First-principles data

Calculations on Ag2HgCdF8 (#22) with r2SCAN meta-GGA yield an EFG tensor eigenvalue Vzz for Hg of 4.08 ×10²¹ V/m², an EFG asymmetry parameter η at the Hg site of 0.66, a Hg quadrupolar coupling magnitude of 38.2 MHz and a highest Hg NQR frequency of 20.4 MHz.
Calculations on half-Heusler TiRhSb with HSE06 + spin-orbit coupling yield an intrinsic conductivity per unit relaxation time (σ/τ) at T = 900 K of 0.0032 ×10¹⁸ per Ω m s.